Simulation summary

formula & space group & system & theory & result & measured \\
\hline
LiAlO$_{2}$ & P4$_{1}$2$_{1}$2, no. 92 & -0.8% biaxial strain in the (001) plane & PBEsol & strain along the (001) plane normal 0.684 % & - \\
ordered InGa$_{0.5}$Al$_{0.5}$O$_{3}$ & P$\bar{6}$m2, no. 187 & - & GW (G₀W₀@PBEsol) & calculated band gap 3.79 eV & - \\
YAlO3 & R-3 & - & PBEsol & crystal density 4.875 g/cc; average nearest-neighbor distance 1.965 angstrom; a 5.199 angstrom; c lattice constant 14.31 angstrom; average Y-site bond length (6 nearest neighbors) 2.271 angstrom & YAlO3 (orthorhombic, Pnma): density = 5.35 g/cm³ (single crystal, undoped) \\
tetragonal SrCuO$_{2}$ & - & - & r2SCAN & ⟨v$_{F}$⟩ 7.075 10⁵ m/s & - \\
MgCdZnO$_{3}$ & Cm, no. 8 & +1.5% biaxial strain in the (001) plane & PBEsol & atomic volume 13.4 Å^3/atom & - \\
ordered Sn$_{0.5}$Si$_{2}$Ge$_{1.5}$C & Cm, no. 8 & +2% uniaxial strain along [001] & GFN1-xTB (tight binding) & electronic DOS in a window of about ±0.2 eV centered on the Fermi energy 0.029 states/eV per atom; strain energy E$_{s}$ 3.849 meV per atom; applied uniaxial stress (σ > 0 for tension) 3.402 GPa & - \\
Sc$_{2}$GeSiO$_{7}$ & Cm, no. 8 & +1.6% biaxial strain in the (010) plane & PBEsol & hole eff. mass (directional harmonic avg.) 2.401 m₀ & - \\
Ge$_{2}$SiC & P$\bar{6}$m2, no. 187 & - & LDA & atomic volume 19.2 Å^3/atom & - \\